First-principles data

With r2SCAN meta-GGA, we obtain for HfGeBi in P4/nmm a shear modulus of elasticity of 67 GPa and a tensile modulus of 164 GPa.
Calculations on sodalite-type Ca4Al6O13 with DFT (PBEsol) yield a shear modulus of elasticity of 33 GPa and a tensile modulus of 89 GPa.
In the lab, BeO (P63mc) shows a shear modulus of 159 GPa and a Young's modulus of 350 GPa (wurtzite, ceramic). With r²SCAN+U, we obtain for wurtzite BeO a shear modulus of elasticity of 167 GPa and a tensile modulus of 402 GPa.
Calculations on monoclinic K2Sc12Ge3S12 in C2/m with r2SCAN meta-GGA yield a shear modulus of elasticity of 39 GPa and a tensile modulus of 96 GPa.
With r2SCAN meta-GGA, we obtain for monoclinic NaLi2NbSi4O12 in P2/c a shear modulus of elasticity of 52 GPa and a tensile modulus of 128 GPa.
With r2SCAN meta-GGA, we obtain for tetragonal Mg2Ti3Pd17Au6 in P4/mmm a shear modulus of elasticity of 62 GPa and a tensile modulus of 165 GPa.
Calculations on cubic Sr3Au4Al4 in I-43m with r2SCAN meta-GGA yield a shear modulus of elasticity of 17 GPa and a tensile modulus of 47 GPa.
Calculations on Mg3Pt3Au2B in C2/m with r2SCAN meta-GGA yield a shear modulus of elasticity of 43 GPa and a tensile modulus of 117 GPa.
With DFT (PBEsol), we obtain for Pr2HoTaN4 in C2/c a shear modulus of elasticity of 120 GPa and a tensile modulus of 296 GPa.
Calculations on monoclinic MgZn5O6 in C2/m with r2SCAN meta-GGA yield a shear modulus of elasticity of 81 GPa and a tensile modulus of 212 GPa.
Calculations on rhombohedral Ca2Al2Ge2Te in R-3m with r2SCAN meta-GGA yield a shear modulus of elasticity of 41 GPa and a tensile modulus of 99 GPa.
With r2SCAN meta-GGA, we obtain for hexagonal BaPtGa in P-6m2 a shear modulus of elasticity of 11 GPa and a tensile modulus of 32 GPa.
With r2SCAN meta-GGA, we obtain for Y3Ni13Ru2 in Cmmm a shear modulus of elasticity of 72 GPa and a tensile modulus of 187 GPa.
With r²SCAN+U, we obtain for KV15F48 in P-1 a shear modulus of elasticity of 32 GPa and a tensile modulus of 69 GPa.
With r²SCAN+rVV10, we obtain for tetragonal Ca3PbSe4 in I4/mmm a shear modulus of elasticity of 34 GPa and a tensile modulus of 84 GPa.
With r2SCAN meta-GGA, we obtain for monoclinic LaV3O9 in P21/m a shear modulus of elasticity of 21 GPa and a tensile modulus of 59 GPa.
With r2SCAN meta-GGA, we obtain for cubic Rb2BeSiO4 in F-43m a shear modulus of elasticity of 65 GPa and a tensile modulus of 163 GPa.
Calculations on delafossite CuGaO2 with r²SCAN+rVV10 yield a shear modulus of elasticity of 66 GPa and a tensile modulus of 178 GPa.
Calculations on orthorhombic Hf3Zr6N in Cmc21 with r2SCAN meta-GGA yield a shear modulus of elasticity of 60 GPa and a tensile modulus of 151 GPa.
Calculations on Ba5Ge3 in P4/ncc with DFT (PBEsol) yield a shear modulus of elasticity of 14 GPa and a tensile modulus of 37 GPa.
Calculations on MnNiP in Pnma with r2SCAN meta-GGA yield a shear modulus of elasticity of 76 GPa and a tensile modulus of 193 GPa.
With r2SCAN meta-GGA, we obtain for Mg(OH)F in Pnma a shear modulus of elasticity of 50 GPa and a tensile modulus of 122 GPa.
With r2SCAN meta-GGA, we obtain for monoclinic Ga3IrO6 in P21/m a shear modulus of elasticity of 72 GPa and a tensile modulus of 192 GPa.
With r²SCAN+rVV10, we obtain for monoclinic LaNbO4 in P21/c a shear modulus of elasticity of 62 GPa and a tensile modulus of 161 GPa.